Simulation summary

HSE12s predicts that orthorhombic Ta₂NbAsB₂ (Amm2, No. 38) has an average volume per atom of 14.0 Å³ per atom.
WC gives CdZn2Se3 (P3m1) (at 4.5 GPa) a calculated Eg (direct) of 0.810 eV.
PET-MAD-S 1.6 (machine-learned potential) gives Ti3TaMoAl (I4/mmm) a C44 of 38.42 GPa, a ν (Hill average) of 0.404, a longitudinal acoustic velocity (polycrystalline average) of 4.746 km s⁻¹, a transverse acoustic velocity vT in polycrystalline form of 1.903 km s⁻¹ and a Debye temperature from elastic constants of 251.8 K.
PBEsol gives cubic CuBC₄N₄ (P4̄3m, No. 215) (uniaxial [001] strain of -3%) a lowest ω_opt(Γ) (< 0 if imaginary) of 87.03 cm-1, a mean clamped-ion dielectric constant of 3.273, a n_avg (long-wavelength limit, mean over directions) of 1.809 and an optical anisotropy Δn (ne − no) of -0.034.
OFR2 gives trigonal InAl₂P₂Sb (P3m1, No. 156) an average volume per atom of 24.5 Å³ per atom.
PET-MAD-S 1.6 (machine-learned potential) predicts that rhombohedral ordered Mg₀.₂Cd₀.₂Hg₀.₆S (R3m, No. 160) (ε_biax = -4.5% in the (101̄0) plane) (remark: without LO-TO splitting) has a highest phonon wavenumber at q = 0 (without LO–TO splitting) of 374 cm-1.
BEEF-vdW gives Ta3Pt (Pm-3n) (remark: doubtful: the average over energy may be far from the value at the Fermi level itself, and can even change the other way) a density of states N(E) averaged over approximately EF ± 0.4 eV of 1.020 states/eV per atom.
r2SCAN gives trigonal ordered SnSi₁.₅Ge₀.₅C₂ (P3m1, No. 156) (uniaxial [112̄0] strain of +0.5%) (remark: without LO-TO splitting) a highest phonon wavenumber at q = 0 (without LO–TO splitting) of 818 cm-1.